formula & symmetry & case & functional & E$_{surf}$ [J m-2] \\
\hline
SnP & I4mm & (101) facet & DFT-r2SCAN & 0.3 \\
Nb$_{12}$AlGe$_{2}$Te & Fm-3 & (100) facet & DFT-PBEsol & 2.3 \\
Nb$_{6}$GaTe & Pm-3 & (221) facet & DFT-PBEsol & 2.1 \\